{"compound": "Sc₄Li₃AgSe₈", "space_group": "I4̄, no. 82", "method": "HSE06", "volume per atom [A^3/atom]": 21.2}
{"compound": "TaWC₂", "space_group": "P6̄m2, no. 187", "method": "PBEsol", "volume per atom [A^3/atom]": 10.8}
{"compound": "YbNi₂AsP", "space_group": "Fmm2, no. 42", "method": "HSE06", "volume per atom [A^3/atom]": 14.9}
{"compound": "Pd₆AlIn", "space_group": "Fm3̄m, no. 225", "method": "optB88-vdW", "volume per atom [A^3/atom]": 15.8}